First-principles data

At the DFT-r2SCAN level, Ca2InSi2 (No. 127) shows a magnitude of the In quadrupole coupling constant of 117 MHz, a highest pure quadrupole resonance frequency of indium of 19.5 MHz, an electric field gradient (EFG) V_zz at silicon nuclei of -4.35 ×10²¹ V/m² and a Si quadrupolar asymmetry parameter η_Q of 0.52.

According to r2SCAN+rVV10, Li2ZrCl6 (P-31c) has an average Bader volume per Li atom of 3.6 Å^3, an average Bader volume per Zr atom of 11.5 Å^3 and an average Bader volume per Cl atom of 30.3 Å^3.

According to r2SCAN + SOC, C19H10O3 (No. 2) has a VB spin splitting of 0.00 meV, a linear spin-splitting coefficient for holes of 0.00 eV Å, a spin splitting Δ_CB of 0.00 meV and a conduction-band spin-splitting coefficient α of 0.00 eV Å.

At the DFT-r2SCAN level, Ag2RhIn (No. 123) shows a bulk resistivity times mean free path along the axis where the product is largest of 29.1 ×10⁻¹⁶ Ω m².

According to DFT-r2SCAN, Zr4NbNi4P4 (I4/m) has an electric field gradient (EFG) V_zz at zirconium nuclei of -4.12 ×10²¹ V/m², a Zr quadrupolar asymmetry parameter η_Q of 0.28, a magnitude of the Zr quadrupole coupling constant of 17.5 MHz, a highest pure quadrupole resonance frequency of zirconium of 5.17 MHz, an electric field gradient (EFG) V_zz at niobium nuclei of -5.14 ×10²¹ V/m² and a Nb quadrupolar asymmetry parameter η_Q of 0.00.

At the DFT-r2SCAN level, Tl2PbSnF6 (P1) shows a mean net atomic charge of Tl from Bader analysis of 0.84 e, a mean net atomic charge of Pb from Bader analysis of 1.53 e, a mean net atomic charge of Sn from Bader analysis of 1.59 e and a mean net atomic charge of F from Bader analysis of -0.80 e.

At the DFT-r2SCAN level, ScMo2AlC2 (P63/mmc) shows an optical absorption per unit volume of a small spherical particle in water between 400 and 700 nm of 11 μm²/μm³ and an optical absorption per unit volume of a small spherical particle in water between 700 and 1350 nm of 5.9 μm²/μm³.

At the DFT-r2SCAN level, La3CuN (No. 62) shows an optical reflectivity R at 450 nm of 40 %, an optical reflectivity R at 550 nm of 53 %, an optical reflectivity R at 633 nm of 58 % and an optical reflectivity R at 650 nm of 59 %.

According to DFT-HSE06, Rb4La3ScSe8 (No. 166) has a calculated VBM–CBM gap of 2.68 eV.

According to DFT-r2SCAN, CaScPd2 (P4/mmm) has a Drude plasma frequency of 5.64 eV, an rms Fermi velocity ⟨v_F²⟩^(1/2) of 6.88 ×10⁵ m/s, a product of electrical resistivity ρ and carrier mean free path λ of 11.3 ×10⁻¹⁶ Ω m², a minimum plasma frequency of 5.61 eV, a maximum plasma energy ħω_p of 5.70 eV and a product of resistivity and electron mean free path along the most favourable axis of 10.6 ×10⁻¹⁶ Ω m².

At the r2SCAN+rVV10 level, K4Br2ClF (No. 74) shows an effective mass of electrons of 0.45 m₀.

At the r2SCAN+rVV10 shifted to the HSE06 gap level, Ba4Sb2O (No. 11) shows a calculated absorption onset relative to the band gap of 0.06 eV, a direct optical absorption onset E_onset at 10 μm⁻¹ of 1.97 eV, a direct absorption coefficient at 589 nm of 17 per μm and an ideal solar conversion efficiency of a 0.5 micron thick PV cell without phonon-assisted absorption of 30.1 %.